r2SCAN+rVV10 predicts that Sn3Se2Te [Cmc21, #36] has a volume of 35.8 Å³/atom.
HSE06 predicts that ordered Hf0.5Ti0.5Cr2 [Pmma, #51] (uniaxial strain ∥ [100]: -1.5%) has a calculated band gap of 0.00 eV.
vdW-DF-cx gives Na2ScBiSe2S2 [P2/m, #10] (+0.5% equibiaxial strain in (001)) a hole mass (harmonic mean over directions) of 0.418 m_e, an energy relative to the unstrained cell of 0.295 meV/atom and a mean in-plane stress, positive in tension of 0.511 GPa.
r2SCAN predicts that SbAsTe3 [Pm, #6] (Pm configuration, 67% heteroatomic pairs) has an energy relative to the P21/m order of -0.381 meV/atom.
PBEsol predicts that Hf3FeRh2 [P4/mmm, #123] has a formation energy of -0.67 eV/atom.
optB86b-vdW gives Ru2Te3 [R-3, #148] a density of states within about 0.2 eV of the Fermi level of 0.769 states/eV per atom.
PBEsol gives TiNiCo6 [P4/mmm, #123] (P4/mmm configuration, 67% heteroatomic pairs) a density of 8.835 g/cm³ and a mean distance to the nearest neighbour of 2.427 Å.
MACE-MPA-0 (machine-learned potential) predicts that SrEu4Mg [P4/mmm, #123] (constrained to the SrCa4Mg lattice) has a bulk modulus of 17 GPa.
LDA gives Ti8Fe6IrPt [I4/mmm] a density of states within about 0.4 eV of the Fermi level of 0.865 states/eV per atom.
MACE-MPA-0 (machine-learned potential) gives Ba2Lu2O5 [P4/mmm, #123] a formation energy of -3.26 eV/atom.
PBEsol predicts that Bi3As5Te6 [Pm] (-2% biaxial strain in the (001) plane) has an energy relative to the unstrained cell of 5.961 meV/atom and a mean in-plane stress, positive in tension of -1.681 GPa.
PBEsol predicts that V6CrGe [Pm-3, #200] has a volume of 12.8 Å³/atom.
MACE-MPA-0 (machine-learned potential) predicts that NbNi7 [Fm-3m, #225] has a volume of 11.8 Å³/atom.
TM predicts that CdIn2GeP4 [I-42m, #121] has a hole mass (harmonic mean over directions) of 0.187 m_e.
SevenNet-l3i5 (machine-learned potential) gives HfSi3S8 [C2/m] a shear modulus (Hill average) of 36.91 GPa, a Young's modulus (Hill average) of 92.48 GPa, a Poisson's ratio (Hill average) of 0.253, a longitudinal speed of sound in a polycrystal of 5.451 km/s, a transverse speed of sound in a polycrystal of 3.135 km/s and an elastic Debye temperature of 387.5 K.
r2SCAN predicts that Cs3MoO3H3 [R3, #146] ([1-100] axis strained by +2%, remaining dimensions unchanged) has an electron effective mass of 1.17 m_e.
HSE06 gives rhombohedral Lu6MoO12 (constrained to the Y6MoO12 lattice) a mean distance to the nearest neighbour of 2.082 Å and a mean distance from the Lu site to its 7 nearest neighbours of 2.344 Å.
rVV10 predicts that Ni2Se [Cmcm] (+1% uniaxial strain along [001]) has a calculated band gap of 0.00 eV.
LDA gives Fe3Ir [P4/mmm, #123] (under biaxial strain of +3.6% in the (001) plane, other dimensions fixed) (remark: doubtful) a mean Fermi velocity of 3.108 10⁵ m/s.
r2SCAN gives BaMgO2 [P4/mmm, #123] a volume of 16.7 Å³/atom.
HSE06 gives Ni3AgSn2Sb [Cm, #8] (+3% equibiaxial strain in (100)) a density of states within about 0.2 eV of the Fermi level of 0.308 states/eV per atom, an energy relative to the unstrained cell of 14.91 meV/atom and a mean in-plane stress, positive in tension of 4.318 GPa.
WC predicts that CuTlS2 [P-4m2] has an elastic constant C44 of 26.79 GPa, a Poisson's ratio (Hill average) of 0.356, a longitudinal speed of sound in a polycrystal of 3.832 km/s, a transverse speed of sound in a polycrystal of 1.813 km/s and an elastic Debye temperature of 215.8 K.
PBEsol gives HfZr3Ni2Ge2Si2 [Cm] (-4.5% biaxial strain in the (010) plane) an energy relative to the unstrained cell of 58.06 meV/atom and a mean in-plane stress, positive in tension of -14.01 GPa.
HSE12 predicts that Ir2PtAl3 [P4/mmm, #123] has a volume of 13.7 Å³/atom.